Simulation summary

According to r²SCAN, EuRuIn5 in P4/mmm has a volume of 23.6 Å³/atom.